DFT results

Within r2SCAN+U, LiMn2O10P2 (space group P1, No. 1) is found to have an n-type DOS effective mass of 7.3 mₑ, a conduction band effective density of states Nc at 300 K of 5e+20 cm⁻³, an energy of the next same-spin conduction band above the lowest conduction band of 0.73 eV, an energy of the opposite-spin conduction band minimum above the CBM of 1.62 eV, a mh* of 4.4 mₑ and a hole density-of-states effective mass of 7.0 mₑ.
TlGa2F9 (space group P321) was studied in r2SCAN, where its n-type DOS effective mass equals 0.65 mₑ, its conduction band effective density of states Nc at 300 K equals 1.3e+19 cm⁻³, its energy separation to the next conduction band equals 4.20 eV, its mh* equals 12 mₑ, its hole density-of-states effective mass equals 21 mₑ and its VB effective density of states at 300 K equals 2.4e+21 cm⁻³.
Within r2SCAN, CuF4Zn (space group C2/c, No. 15) is found to have an n-type DOS effective mass of 18 mₑ, a conduction band effective density of states Nc at 300 K of 2e+21 cm⁻³, an energy of the next same-spin conduction band above the lowest conduction band of 0.00 eV, a mh* of 31 mₑ, a hole density-of-states effective mass of 16 mₑ and a VB effective density of states at 300 K of 1.6e+21 cm⁻³.
NaNpSe2 (space group R-3m, No. 166) was studied in r2SCAN+rVV10, where its n-type DOS effective mass equals 0.76 mₑ, its conduction band effective density of states Nc at 300 K equals 1.6e+19 cm⁻³, its energy of the next same-spin conduction band above the lowest conduction band equals 0.56 eV, its energy of the opposite-spin conduction band minimum above the CBM equals 0.58 eV, its mh* equals 1.1 mₑ and its hole density-of-states effective mass equals 0.79 mₑ.